tantalum diboride (#191), interstitial Ag atom (Ag_i) | RPBE on r²SCAN geometries (remark: not checked against measurements; it pushes an atom of B off its site) | solution energy (against bulk Ag): 9.17 eV
niobium disilicide (#180), interstitial B atom (B_i), B2H6 and H2 partial pressures of 1 bar each, compound formation neglected | r2SCAN (remark: not checked against measurements) | log10 of the solubility in B atoms per host atom (100 °C): -7.0
ferroelectric orthorhombic hafnium dioxide, complex of a Ta atom occupying a Hf lattice site and an Al atom occupying a Hf lattice site (Ta_Hf–Al_Hf), charge -1, spin 1/2, about C1 symmetry, nucleus: Hf with 7 O at 2.02 to 2.28 Å, 3.42 Å from the atom with the most spin | PBEsol on HSE06 geometries (remark: hardly checked against measurements for such a metal; the electron may be partly the host's own; the isotropic part lacks core polarization) | isotropic ¹⁷⁷Hf hyperfine coupling a: 15.2 MHz | axial ¹⁷⁷Hf hyperfine coupling b (A∥ = a + 2b): 0.48 MHz
α-cristobalite SiO2(101) with 4.9 single silanols per nm², reaction O-AlMeCl* + H → O-AlMe* + HCl (ligand's removal by a hydrogen atom; following O-H* + AlMe2Cl → O-AlMeCl* + CH4; the grafted Al is bonded to one O and one OH of the surface), 1.63 nm² cell | HSE06-D3(BJ)//r²SCAN+rVV10 | lowest unoccupied level of the slab (after the step, with any gaseous product gone, relative to vacuum): -2.29 eV
indium gallium zinc oxide (#160), Zn vacancy, ordered host, defect in charge state -2 | r²SCAN + T-matrix (remark: not checked against measurements; the defect's scattering is probably a little low; a charged defect's resonance can depend on the cell's size; the real, disordered material conducts heat much less well; a lower structure may have been missed; this charge state may not be the stable one) | lowest resonant phonon-scattering frequency (sharp or broad, from the scattering phase shifts): 2.4 THz
reaction chd* → cyclo[CH2CHCHCHCHCH]* + H* on Rh(111) precovered with 1.9 acac per nm², 1.57 nm² cell, acac: acetylacetonate, chd: 1,3-cyclohexadiene | harmonic transition-state theory on r²SCAN+rVV10//rev-vdW-DF2 (remark: the same calculation in rev-vdW-DF2 missed its lab check on clean surfaces' barriers; the slab's lower magnetic state isn't used; may be too fast, as any rise to the separated fragments isn't counted) | log10 of the forward rate constant in s⁻¹ (200 °C): 12.4 | log10 of the forward rate constant in s⁻¹ (300 °C): 12.6 | log10 of the forward rate constant in s⁻¹ (400 °C): 12.7
HF/H3PO4 attack on the Si–N bond of Si(OSiH3)2(NH2)–NHSiH3 (SiON cluster model) in water, 3 more waters included explicitly, 1 mol dm⁻³ etchant with its components already associated, proceeds associatively, not by the lowest path found | LC-ωPBE-D3(BJ)/SMD//B3LYP-D4 (remark: this method missed its lab check; a structure keeps a stray imaginary mode; ωB97M-V's Si-N barriers are far below those from measured etch rates) | Gibbs energy barrier at 25 °C (largest rise from the reactants or any minimum reached first): 80.2 kJ/mol
isolated Pt adatom on Ag(111) under 3% biaxial tensile strain | r²SCAN+rVV10 | distance to the nearest Ag atom (at its lowest site): 2.60 Å | height above the clean surface's outermost atom (at its lowest site): 1.80 Å | Bader charge (at its lowest site): -0.45 e | magnitude of its Hirshfeld spin moment (at its lowest site): 0.00 μB | energy in the hcp hollow less that in the fcc hollow: 0.054 eV